First-principles data

Crystal & Space group & Functional & Result \\
\hline
tetragonal Sc$_{2}$Fe$_{5}$AlB$_{2}$ (scandium iron aluminum boride) & P4/mbm, tetragonal & r2SCAN + SOC & magnetic anisotropy constant 1.53 MJ/m³; magnetic anisotropy energy 0.23 meV per magnetic atom; magnetic anisotropy field 5.2 T; magnetic hardness parameter 1.86; bound on the energy product 111 kJ/m³ \\
Al4VO7 & Cmcm & r2SCAN + SOC & magnetic anisotropy constant 0.0053 MJ/m³; magnetic anisotropy energy 0.0046 meV per magnetic atom \\
tetragonal intermetallic MnFe$_{7}$ & I4/mmm, tetragonal & r2SCAN + SOC & magnetic anisotropy constant 0.20 MJ/m³; magnetic anisotropy field 0.19 T \\
tetragonal LaCoGaN (lanthanum cobalt gallium nitride) & P4/nmm, tetragonal & r2SCAN + SOC & magnetic anisotropy constant 0.052 MJ/m³; magnetic anisotropy energy 0.021 meV per magnetic atom \\
orthorhombic intermetallic ZrCo$_{2}$Ni & Cmcm, orthorhombic & r2SCAN + SOC & magnetic anisotropy constant 0.19 MJ/m³; magnetic anisotropy energy 0.032 meV per magnetic atom \\
rhombohedral intermetallic Hf$_{3}$VFe$_{8}$ & R3m, rhombohedral & r2SCAN + SOC & magnetic anisotropy constant 1.20 MJ/m³; magnetic anisotropy energy 0.14 meV per magnetic atom; magnetic anisotropy field 3.2 T; magnetic hardness parameter 1.29; bound on the energy product 179 kJ/m³ \\
tetragonal BaLa$_{2}$MnSe$_{5}$ (barium lanthanum manganese selenide) & I4/mcm, tetragonal & r2SCAN + SOC & magnetic anisotropy constant -0.028 MJ/m³; magnetic anisotropy energy -0.043 meV per magnetic atom \\
tetragonal intermetallic Ti$_{2}$CrRh & P4/mmm, tetragonal & r2SCAN + SOC & magnetic anisotropy constant 0.17 MJ/m³; magnetic anisotropy energy 0.062 meV per magnetic atom \\
tetragonal intermetallic Hf$_{5}$Fe$_{4}$Rh & P4/mmm, tetragonal & r2SCAN + SOC & magnetic anisotropy constant 0.29 MJ/m³; magnetic anisotropy energy 0.072 meV per magnetic atom \\
orthorhombic intermetallic YCo$_{3}$Ga$_{2}$ & Cmmm, orthorhombic & r2SCAN + SOC & magnetic anisotropy constant 0.33 MJ/m³; magnetic anisotropy energy 0.063 meV per magnetic atom \\
monoclinic MnS$_{4}$Si & C2/m, monoclinic & r2SCAN + SOC & magnetic anisotropy constant 0.024 MJ/m³; magnetic anisotropy energy 0.016 meV per magnetic atom \\
tetragonal intermetallic Ni$_{8}$Ir & I4/mmm, tetragonal & r2SCAN + SOC & magnetic anisotropy constant -2.51 MJ/m³; magnetic anisotropy energy -0.17 meV per magnetic atom \\
trigonal CrSeTe & P3m1, trigonal & r2SCAN + SOC & magnetic anisotropy constant -0.17 MJ/m³; magnetic anisotropy energy -0.073 meV per magnetic atom \\
Co2Pd & I4/mmm & r2SCAN + SOC & magnetic anisotropy constant 1.12 MJ/m³; magnetic anisotropy energy 0.13 meV per magnetic atom; magnetic anisotropy field 2.2 T; magnetic hardness parameter 0.91; bound on the energy product 337 kJ/m³ \\
tetragonal intermetallic Ti$_{3}$Fe$_{2}$In & P4/mmm, tetragonal & r2SCAN + SOC & magnetic anisotropy constant -0.0054 MJ/m³; magnetic anisotropy energy -0.0016 meV per magnetic atom \\
rhombohedral MgCr$_{2}$SnSe$_{6}$ (magnesium chromium tin selenide) & R3, rhombohedral & r2SCAN + SOC & magnetic anisotropy constant -0.021 MJ/m³; magnetic anisotropy energy -0.015 meV per magnetic atom \\
RhPd6Cu & P4/mmm & r2SCAN + SOC & magnetic anisotropy constant 1.00 MJ/m³; magnetic anisotropy energy 0.72 meV per magnetic atom; magnetic anisotropy field 6.9 T; magnetic hardness parameter 3.10; bound on the energy product 26 kJ/m³ \\
orthorhombic intermetallic CrPd$_{4}$Pt$_{3}$ & Immm, orthorhombic & r2SCAN + SOC & magnetic anisotropy constant 0.24 MJ/m³; magnetic anisotropy energy 0.18 meV per magnetic atom \\
Ti3Se4 & P63/m & r2SCAN + SOC & magnetic anisotropy constant 0.0053 MJ/m³; magnetic anisotropy energy 0.0025 meV per magnetic atom \\
TlCrTiCl6 & C2/c & r2SCAN + SOC & magnetic anisotropy constant 0.22 MJ/m³; magnetic anisotropy energy 0.17 meV per magnetic atom; magnetic anisotropy field 2.3 T; magnetic hardness parameter 2.23; bound on the energy product 11 kJ/m³ \\
hexagonal V$_{2}$Ni$_{3}$Ge (vanadium nickel germanide) & P6$_{3}$/mmc, hexagonal & r2SCAN + SOC & magnetic anisotropy constant -0.19 MJ/m³; magnetic anisotropy energy -0.044 meV per magnetic atom \\
trigonal CEu$_{2}$F$_{2}$N$_{2}$ & P$\bar{3}$m1, trigonal & r2SCAN + SOC & magnetic anisotropy constant -0.41 MJ/m³; magnetic anisotropy energy -0.15 meV per magnetic atom \\
NbMnP2 & Pnma & r2SCAN + SOC & magnetic anisotropy constant 0.081 MJ/m³; magnetic anisotropy energy 0.030 meV per magnetic atom \\
Pd2PtAu & R-3m & r2SCAN + SOC & magnetic anisotropy constant -1.67 MJ/m³; magnetic anisotropy energy -0.22 meV per magnetic atom \\
tetragonal intermetallic Ti$_{4}$MnFe & P4/mmm, tetragonal & r2SCAN + SOC & magnetic anisotropy constant -0.19 MJ/m³; magnetic anisotropy energy -0.034 meV per magnetic atom \\
tetragonal intermetallic CrMn$_{2}$Rh & P4/mmm, tetragonal & r2SCAN + SOC & magnetic anisotropy constant 0.12 MJ/m³; magnetic anisotropy energy 0.014 meV per magnetic atom; magnetic anisotropy field 0.31 T; magnetic hardness parameter 0.40; bound on the energy product 162 kJ/m³ \\
hexagonal VNiGe (vanadium nickel germanide) & P6$_{3}$/mmc, hexagonal & r2SCAN + SOC & magnetic anisotropy constant 0.17 MJ/m³; magnetic anisotropy energy 0.041 meV per magnetic atom \\
monoclinic intermetallic Sc$_{2}$Zr$_{3}$Fe$_{2}$ & C2/m, monoclinic & r2SCAN + SOC & magnetic anisotropy constant 0.038 MJ/m³; magnetic anisotropy energy 0.017 meV per magnetic atom \\
Co2Pt3Cu & P4/mmm & r2SCAN + SOC & magnetic anisotropy constant 5.33 MJ/m³; magnetic anisotropy energy 1.3 meV per magnetic atom; magnetic anisotropy field 18 T; magnetic hardness parameter 3.42; bound on the energy product 114 kJ/m³ \\
orthorhombic intermetallic Fe$_{14}$IrGa & Cmmm, orthorhombic & r2SCAN + SOC & magnetic anisotropy constant 0.51 MJ/m³; magnetic anisotropy energy 0.044 meV per magnetic atom; magnetic anisotropy field 0.56 T; magnetic hardness parameter 0.35; bound on the energy product 777 kJ/m³ \\
Fe2Rh9Ir & P4/mmm & r2SCAN + SOC & magnetic anisotropy constant -2.26 MJ/m³; magnetic anisotropy energy -1.2 meV per magnetic atom \\
tetragonal intermetallic Ni$_{8}$Rh & I4/mmm, tetragonal & r2SCAN + SOC & magnetic anisotropy constant 0.37 MJ/m³; magnetic anisotropy energy 0.025 meV per magnetic atom; magnetic anisotropy field 1.1 T; magnetic hardness parameter 0.81; bound on the energy product 139 kJ/m³ \\